Simulation summary

Crystal; Symmetry; Theory; Result
NbCu2Ga; P4/mmm; BEEF-vdW; electronic DOS in a window of about ±0.4 eV centered on the Fermi energy 0.537 states/eV per atom
Y4Si3GeO14; P2_1; DFT-LDA; hole effective mass (harmonic mean over directions) 2.953 mₑ